Computed values

Compound & Space group & Functional & Reflectance (450 nm) [%] & Reflectance (550 nm) [%] & Reflectance (633 nm) [%] & Reflectance (650 nm) [%] \\
\hline
calcium lanthanum rhodium silicide (CaLa$_{3}$Rh$_{2}$Si$_{6}$) & P6/mmm & DFT (r2SCAN) & 43 & 48 & 44 & 46 \\
NiIrSn4 & P4/mmm & DFT (r2SCAN) & 55 & 55 & 52 & 52 \\
scandium hafnium gold nitride (Sc$_{2}$HfAuN) & P4/mmm & DFT (r2SCAN) & 54 & 47 & 41 & 39 \\
La$_{2}$Ir$_{4}$ZnGa$_{3}$ intermetallic & P$\bar{4}$m2 & DFT (r2SCAN) & 57 & 54 & 55 & 56 \\
TiPd$_{2}$In$_{2}$ intermetallic & Pmmn & DFT (r2SCAN) & 51 & 54 & 57 & 57 \\
Fe8Ni & I4/mmm & DFT (r2SCAN) & 51 & 55 & 57 & 58 \\
Ca2Pd5Zn2Bi & P4/mbm & DFT (r2SCAN) & 55 & 55 & 60 & 60 \\
Nb$_{2}$Fe$_{5}$SiB$_{2}$ & P4/mbm & DFT (r2SCAN) & 55 & 56 & 54 & 54 \\
Zr$_{8}$NiCu$_{3}$ intermetallic & P4/mmm & DFT (r2SCAN) & 60 & 58 & 57 & 58 \\
lutetium nickel germanide (LuNiGe$_{3}$) & Cmmm & DFT (r2SCAN) & 52 & 54 & 57 & 57 \\
Sr$_{2}$Sc$_{2}$Ge$_{2}$O & I4/mmm & DFT (r2SCAN) & 43 & 37 & 38 & 40 \\
lanthanum nickel ruthenium phosphide (LaNiRuP$_{2}$) & I$\bar{4}$m2 & DFT (r2SCAN) & 43 & 46 & 49 & 49 \\
Mg$_{4}$Rh$_{3}$Ag intermetallic & I4/mmm & DFT (r2SCAN) & 51 & 59 & 63 & 64 \\
La$_{2}$CuIn intermetallic & P4/mmm & DFT (r2SCAN) & 55 & 61 & 57 & 56 \\
CaPd$_{2}$Al intermetallic & Pmmn & DFT (r2SCAN) & 48 & 61 & 70 & 72 \\
Sc$_{2}$Au$_{8}$Zn intermetallic & Immm & DFT (r2SCAN) & 50 & 55 & 62 & 63 \\
Y$_{3}$Zn$_{4}$Ga$_{4}$ intermetallic & Immm & DFT (r2SCAN) & 58 & 55 & 53 & 53 \\
TaNiPtCu intermetallic & I$\bar{4}$m2 & DFT (r2SCAN) & 50 & 54 & 53 & 52 \\
LaPdGe & I41md & DFT (r2SCAN) & 42 & 39 & 52 & 55 \\
scandium rhodium boride (Sc$_{3}$Rh$_{5}$B$_{2}$) & P4/mbm & DFT (r2SCAN) & 39 & 45 & 52 & 53 \\
CoRuGaAl intermetallic & F$\bar{4}$3m & DFT (r2SCAN) & 44 & 50 & 55 & 55 \\
palladium gold selenide (Pd$_{4}$AuSe) & C2/c & DFT (r2SCAN) & 55 & 59 & 61 & 61 \\
LaRh$_{2}$In$_{5}$ intermetallic & Immm & DFT (r2SCAN) & 49 & 49 & 55 & 56 \\
Hf6RuIr5 & P2/m & DFT (r2SCAN) & 44 & 50 & 54 & 54 \\